Simulation summary

According to r2SCAN meta-GGA, trigonal ordered Cd0.25Hg0.25Zn0.5Se (P3m1) has a computed energy gap of 0.5 eV.
At the DFT (PBEsol) level, RbH8InN4 (P4/n) (remark: doubtful) shows an orientationally averaged effective hole mass (harmonic average) of 3.140 m_e.
According to PET-OMat-S (machine-learned potential), orthorhombic Sn2PbSi5 (Cmm2) (remark: without LO-TO splitting) has a highest optical phonon frequency at Γ of 411 cm⁻¹.
According to r2SCAN meta-GGA, tetragonal ordered CdSe0.5Te0.5 (P-4m2) has an E − E(P3m1) of -4.53 meV atom⁻¹.